Computed values

Be3Mo2Si [P4_332, cubic], (331) slab by r²SCAN -> surface energy per unit area 2.72 J m-2
Al2MgGeAs4 [Pmn2_1, orthorhombic], (100) slab by r2SCAN+rVV10 -> surface energy per unit area 0.80 J m-2
LiLa3SnTe3 [Cc], (021) surface by r2SCAN+rVV10 (remark: may be polar) -> surface energy per unit area 0.77 J m-2
Th3FeNiN5 [C2/m, monoclinic], (11-2) slab by r2SCAN+rVV10 -> surface energy per unit area 1.59 J m-2
Zr5CN4 [C2/m], (201) surface by r²SCAN -> surface energy per unit area 1.97 J m-2
cubic Laves phase Co2Nb, (110) slab by r²SCAN -> surface energy per unit area 2.78 J m-2
Hf3Y2N6 [C2/m, monoclinic], (110) slab by r²SCAN -> surface energy per unit area 1.27 J m-2
Sn5ZrZnO13 [C2/m, monoclinic], (30-2) slab by r²SCAN -> surface energy per unit area 1.12 J m-2
Nb2CuSr3O9 [C2/m, monoclinic], (100) slab by r2SCAN+U+rVV10 (remark: may be polar) -> surface energy per unit area 1.30 J m-2
Ga5As3S3 [Pmm2], (312) surface by r2SCAN+rVV10 -> surface energy per unit area 0.76 J m-2
Ca3CuAu6Ge4 [Imm2], (031) surface by r²SCAN -> surface energy per unit area 0.87 J m-2
Nb3Ga2O8 [Cm, monoclinic], (403) slab by r²SCAN -> surface energy per unit area 0.79 J m-2
Th3Ga3CsTe3 [C2/m, monoclinic], (001) slab, a different cut by r2SCAN+rVV10 -> surface energy per unit area 0.41 J m-2
Al2In2Pd7Ni [Pm, monoclinic], (10-1) slab, ISPIN = 1 by r2SCAN+rVV10 -> surface energy per unit area 1.79 J m-2
Re2La2O [Fd-3m, cubic], (110) slab by r²SCAN -> surface energy per unit area 1.18 J m-2
CuBaN [C2/c, monoclinic], (001) slab by r2SCAN+rVV10 -> surface energy per unit area 0.82 J m-2
CuBaGe [P6_3/mmc, hexagonal], (11-24) slab by GGA-PBEsol -> surface energy per unit area 0.76 J m-2
ordered NbPtIn0.75Ga0.25 [P-43m, cubic], (110) slab by GGA-PBEsol -> surface energy per unit area 2.09 J m-2
Ga4As2O9 [Pmna, orthorhombic], (001) slab by r²SCAN -> surface energy per unit area 0.80 J m-2
GaAuMg [Pnma, orthorhombic], (100) slab by r²SCAN -> surface energy per unit area 0.85 J m-2
Bi5AgLa6 [C2/m, monoclinic], (131) slab by r²SCAN -> surface energy per unit area 0.53 J m-2
Zr5Sc3Li2N9 [Pm, monoclinic], (301) slab by r²SCAN -> surface energy per unit area 1.28 J m-2
Co2ZrGe [Fm-3m], (110) surface by r²SCAN -> surface energy per unit area 1.99 J m-2
ordered Hf0.5Zr0.5Fe2Si [P4/mmm, tetragonal], (210) slab, ISPIN = 1 by r²SCAN (remark: may be polar) -> surface energy per unit area 2.82 J m-2
FeMnB [Fmmm, orthorhombic], (010) slab by r²SCAN -> surface energy per unit area 2.79 J m-2
Au5Ca6Sb [Immm, orthorhombic], (123) slab by r²SCAN -> surface energy per unit area 0.66 J m-2
ordered Mg0.5Cd0.5As2 [F222, orthorhombic], (101) slab by r²SCAN (remark: perhaps lowered by a distortion) -> surface energy per unit area 0.67 J m-2
LiSbTe2 [P-3m1], (20-21) surface by r2SCAN+rVV10 (remark: perhaps lowered by a distortion) -> surface energy per unit area 0.39 J m-2
Mg2NiW2TeO12 [P2/c], (010) surface by r²SCAN -> surface energy per unit area 0.82 J m-2
BaPd2Bi2 [P21/m], (010) surface by r2SCAN+rVV10 -> surface energy per unit area 0.83 J m-2
ZnLa4O4TeSe2 [I-4m2, tetragonal], (001) slab, a different cut by r²SCAN (remark: may be polar) -> surface energy per unit area 1.66 J m-2
Y2NiBi2 [R3m], (01-12) surface, no spin by r2SCAN+rVV10 -> surface energy per unit area 1.28 J m-2